DFT results

Calculations on Al(CH3)BrCl* on Al-terminated Al3Ti(110) with rev-vdW-DF2 (remark: this method missed its lab check on binding energies) yield a Gibbs free energy change on adsorption (harmonic) at 200 °C and 10 Pa of -0.49 eV, a Gibbs free energy change on adsorption (harmonic) at 300 °C and 10 Pa of -0.22 eV and a Gibbs free energy change on adsorption (harmonic) at 400 °C and 10 Pa of 0.04 eV.
Calculations on a Ga atom (bonded to 5 O; to 4 O without the defect; 2.36 Å from the defect) at an O vacancy holding two H (charge +2; as one H on metal and a hydroxyl; the missing O was bonded to 1 In, 1 Ga and 1 Zn; nearest metals Ga at 2.1 Å, Zn at 2.5 Å, In at 2.7 Å, Zn at 3.3 Å and Ga at 3.5 Å) in amorphous In-Ga-Zn oxide (In:Ga:Zn = 1:3:6) with LAK on r²SCAN geometries (remark: such values missed their lab check; a learned potential made the glass) yield a ⁷¹Ga quadrupolar coupling constant C_Q of 26.7 MHz.
With rev-vdW-DF2//r²SCAN+rVV10, we obtain for the reaction O-H* + Ru(PhEt)(Et-chd) → O-Ru(PhEt)(Et-chd·H)* (Ru(PhEt)(Et-chd) = (1-ethyl-1,4-cyclohexadiene)(ethylbenzene)ruthenium) at a full inhibitor layer of (dimethylamino)trimethylsilane (bound by SiMe3(NMe2) + H* → SiC3H9* + C2H7N; 2.8 per nm²) on amorphous SiO2 with 4.1×10¹⁴ OH/cm² (lateral cell area: 1.45 nm²) (remark: not checked against measurements; a higher saddle may lie on the way; a spectator ligand has slipped on or left its metal; an unconfirmed saddle; crowded by its periodic images; one patch of a glass that a learned potential made; the slab has a lower form) a reaction barrier from the adsorbed state of 3.86 eV.
Calculations on a free-standing slab model of the anatase (I41/amd) TiO2 (112) surface containing 6 cation layers (1 × 3 O removed and 1 × 2 N added per 29 Å² of each surface) with r²SCAN on r²SCAN+rVV10 geometries (remark: not checked against measurements; these methods wrongly put other TiO2 phases below rutile) yield an energy relative to the bulk rutile (P42/mnm) phase and free NH3 and H2O at 0 K of 1106.8 meV per cation and a ΔE_bulk of the parent crystal vs. rutile (P42/mnm) of -42.5 meV per cation.
With HSE06 (partly with r²SCAN force constants) + T-matrix and Boltzmann transport, we obtain for Fe on Al's site in zinc-blende AlAs (space group F-43m) (neutral, 5 unpaired electrons, 1e20 defects/cm³) (remark: the same calculation in r2SCAN missed its lab check; leaves out scattering by the defect's spin or reorientation) a lattice thermal conductivity at room temperature with defect scattering from the mass difference only of 76.0 W/(m K) and a lattice thermal conductivity at room temperature with defect scattering from force-constant changes only of 63.5 W/(m K).
Calculations on the reaction P2* → 2 P* on Si-terminated tetragonal WSi2(112) with harmonic transition-state theory on optB88-vdW//rev-vdW-DF2 (remark: the same calculation in rev-vdW-DF2 missed its lab check on barriers; the surface itself rearranges) yield a log10 k_fwd (s⁻¹) at 200 °C of 8.9, a log10 k_fwd (s⁻¹) at 300 °C of 9.5, a log10 k_fwd (s⁻¹) at 400 °C of 10.0 and a lg(k_rev/s⁻¹) at 300 °C, site-normalised, unit coverages of 6.9.
With r²SCAN molecular dynamics, we obtain for the recoil ejection of Ga(OH) from the surface of rearranged form of amorphous InGaZnO4 with OH (whole Ga(OH) group kicked along the outward surface normal, 3 Ga–O bonds to the surface, group's Ga atom 2.48 Å below the topmost atom, 1.16 nm² cell, 0 K) (remark: not checked against measurements; may be off, as the trajectory didn't conserve energy well; a learned potential made the glass; the threshold for a recoil of one of its atoms alone could be quite different) a threshold recoil energy (at which the Ga leaves as GaO(OH)) of 16.2 eV.
With ωB97M-V//r²SCAN+rVV10, we obtain for the reaction O-H* + O-Hf(C5H5)(NMe2)2* → (O)2Hf(C5H5)(NMe2)* + HNMe2 (later ligand exchange; following O-H* + HfCp(NMe2)3 → O-Hf(C5H5)(NMe2)2* + HNMe2; the grafted Hf is bonded to two O and one OH of the surface) on hydroxylated m-ZrO2(001) with 7.5 bridging OH groups per nm² (1.07 nm² slab cell) (remark: r2SCAN+rVV10 missed its lab check on barriers) an activation barrier of 0.53 eV, a barrier for the back reaction of the adsorbed products of 0.52 eV and a maximum uphill energy along the full pathway through desorption, from any state to any later one of 1.06 eV.
With r²SCAN-D4//PBE0-D3(BJ), we obtain for the gas-phase reaction GeH3(iPr) → GeH4 + propene (remark: not checked against measurements) an enthalpy of reaction at 298 K of 99.2 kJ mol⁻¹.
With DD-PBE0 on r²SCAN geometries, we obtain for an added molybdenum atom in borosilicate glass with B:Si = 4:15 (charge q = +1, average of all cells) (remark: not checked against measurements; the glass is a bond-switching model) a diffusion barrier for 10 Å of travel starting at the global-minimum site of 0.59 eV.
With r²SCAN with semicore states, we obtain for a Zn atom (bonded to 4 O at 1.92 to 2.23 Å) in amorphous In-Zn mixed oxide with a molar In-to-Zn ratio of 1:5 (defect-free quenched configuration #2) (remark: such values missed their lab check; a learned potential made the glass) a C_Q(⁶⁷Zn) of 24.1 MHz.
With HSE06 on r²SCAN+rVV10 geometries, we obtain for α-PbO2-type TiO2 with 1 P for Ti and 1 N for O in 8 formula units (lowest arrangement found, stress-free, space group P1) (remark: not checked against measurements; the α-PbO2-type cell's phonons weren't tested) a calculated energy band gap of 3.5 eV.
With rev-vdW-DF2, we obtain for Al(CH2CHCH2) on the mixed aluminum/cobalt-terminated CoAl (110) surface a sum of net atomic Bader charges over the adsorbate of 0.33 e, a ΔWF on adsorption, 0.91 nm² per adsorbate of -0.90 eV and an ω_max of the adsorbate (harmonic) of 3041 cm^-1.
With LAK on r²SCAN geometries, we obtain for 4H-SiC (space group P6₃mc) in which Ga replaces 6.25% of the C atoms (3.0×10²¹ cm⁻³) (ordered neutral h-site dopants, 4 Si neighbors, undoped-host lattice (r2SCAN), site sym. 3m, w/o SOC) (remark: not checked against measurements; another form is close in energy, and other methods may prefer it; the valence band edge is ill-defined) a change in energy with doping of the lowest level split from the top of the valence band, for majority spin of -0.273 eV, a spectral weight of the lowest level of the split valence band edge (majority spin) of 69 %, a doping-induced shift of the second-lowest level of the split valence band edge (majority spin) of 2.368 eV and a 2nd-lowest Ev sublevel spectral weight (majority spin) of 21 %.
With rev-vdW-DF2, we obtain for a 4-atom Au cluster on bare Si(100), with buckled dimers (p(2×2)) (unreacted with the surface) (remark: the same calculation in r2SCAN+rVV10 missed its lab check; may include a change of the surface itself; rests on an intact structure that is metastable against reacting with the surface) an energy of the heaped or upright form less the flat-lying form of 0.80 eV.
With r²SCAN ΔSCF on r²SCAN+rVV10 geometries, we obtain for a surface W atom (bonded to 10 W, and to O of the adsorbate; 0.1 Å above the adsorbate-free surface's top heavy atom; one of 2 alike) beside intact adsorbed MeCHO on clean (110) surface of tungsten (surface concentration Γ = 0.88 nm⁻²) (remark: its lab check passed, but had no case like this) a W 4f7/2 core-level binding energy relative to EF (calibrated against one experimental peak) of 31.37 eV, a W 4f7/2 BE shift from the substrate signal of -0.02 eV, an initial-state component of the W 4f7/2 binding energy shift with respect to the substrate line of 0.15 eV and a final-state contribution to the W 4f7/2 core-level shift relative to the substrate peak of -0.17 eV.